Simulation summary

Calculations on TiI4 adsorbed on bare Ir(111) (coverage 0.98 per nm², intact) with rev-vdW-DF2 (remark: partly dissociated, with a bond stretched by over 18%; at best metastable, as a reacted form is lower in r2SCAN+rVV10) yield a shortest Ti-Ir bond length between adsorbate and surface of 2.31 Å.